First-principles data

Calculations on a surface O atom (bonded to H and Si, and to Hf of the adsorbate; level with the adsorbate-free surface's top heavy atom) beside the adsorbed product of the step O-HfCl3* + HCOOH → O-HfCl2(O2CH)* + HCl (earlier: HfCl4 binds at O-H and loses Cl as HCl) on α-cristobalite SiO2(101) surface with 4.9 single silanol groups per nm² (coverage 0.61 per nm²) with HSE06 ΔSCF on r2SCAN+rVV10 geometries (remark: its lab check passed, but had no case like this; the product may have lower forms) yield a core-level O 1s binding energy (from the vacuum level of the adsorbate-free surface, calibrated to one measured line) of 539.58 eV and a core-level O 1s binding-energy shift (relative to the substrate's own line) of 1.63 eV.
With r2SCAN, we obtain for an O atom (bonded to 1 Ga and 2 Zn at 1.91 to 1.97 Å) in low-density a-InGaZnO4 (ρ = 5.53 g/cm³) (defect-free, quenched sample 2) (remark: such values missed their lab check; a learned potential made the glass) a quadrupole coupling C_Q of ¹⁷O of -3.36 MHz and a field-gradient asymmetry η of 0.79.
Calculations on the H-transfer step from adsorbed CCHCHCHCHC to the Ru(10-11) surface, CCHCHCHCHC* → CCHCHCCHC* + H* with r2SCAN+rVV10//rev-vdW-DF2 (remark: not checked against measurements) yield a reaction energy (each species adsorbed separately) of -0.53 eV.